## ferroelectric Pca2_1 Hf₀.₅Zr₀.₅O₂(001) film sandwiched between Ti-terminated TiN(111) electrodes under short-circuit conditions, 8 cation planes thick, ordered alloy, rock-salt TiN strained to fit the film, abrupt single-domain model, polarization counted from cubic fluorite, polarized from bottom to top, with one added H atom in the bottom electrode, one per 79 Å², neutral cell, planes counted from the interface that the polarization points away from
r2SCAN+rVV10 results
remark: not checked against measurements; the film became distorted at an interface
electronic density of states D(EF) in cation layer 1: 0.19 per eV per cation
electronic density of states D(EF) in cation layer 2: 0.012 per eV per cation
electronic density of states D(EF) in cation layer 3: 0.0018 per eV per cation
electronic density of states D(EF) in cation layer 4: 0.00033 per eV per cation
electronic density of states D(EF) in cation layer 5: 0.0014 per eV per cation
electronic density of states D(EF) in cation layer 6: 0.016 per eV per cation

## FE PbZr₀.₅Ti₀.₅O₃ (tetragonal, P4mm, (001) orientation) contacted on both sides by TiC(001) electrodes shorted together, 16 cation planes thick, ending in (Zr,Ti)O2 below and PbO above, ordered alloy, rock-salt TiC strained to fit the film, abrupt single-domain model, polarized toward the top interface, planes counted from the interface that the polarization points away from
r2SCAN+rVV10 results
remark: not checked against measurements; the electrode is strained by up to 7.7%
electronic density of states D(EF) in cation layer 1: 0.0067 per eV per cation
electronic density of states D(EF) in cation layer 2: 0.00021 per eV per cation
electronic density of states D(EF) in cation layer 3: 0.00011 per eV per cation
electronic density of states D(EF) in cation layer 4: 1.4e-05 per eV per cation
electronic density of states D(EF) in cation layer 5: 2.7e-06 per eV per cation
electronic density of states D(EF) in cation layer 6: 1.8e-06 per eV per cation